We ran rev-vdW-DF2//r2SCAN+rVV10 on the reaction [C4H10O2Si]H* + Hf(NMe2)4 → [C4H10O2Si]Hf(NMe2)3* + HNMe2 (Hf(NMe2)4 = tetrakis(dimethylamido)hafnium) at a full inhibitor layer of butyltrihydroxysilane (bound by Si(nBu)(OH)3 + H* → SiC4H11O2* + H2O; 2.8 per nm²) on a-SiO2 (4.1 OH/nm²) (1.45 nm² cell) (remark: not checked against measurements; one patch of a glass that a learned potential made; the slab has a lower form) and found that its final-state energy with products adsorbed, relative to reactants at infinite separation is -1.70 eV and its reaction energy including product desorption, relative to the separated reactants is -1.14 eV.
We ran optB88-vdW//r2SCAN+rVV10 on the reaction [C4H7O]* + Hf(NEtMe)4 → NEtMe* + [C4H7O]Hf(NEtMe)3* (Hf(NEtMe)4 = tetrakis(ethylmethylamido)hafnium) at a full inhibitor layer of butanal (bound by butanal → C4H7O* + ½ H2; 3.8 per nm²) on clean (0001) facet of Ru (1.57 nm² cell) (remark: not checked against measurements; a product has no bond to the surface, and might desorb) and found that its final-state energy with products adsorbed, relative to reactants at infinite separation is -0.50 eV.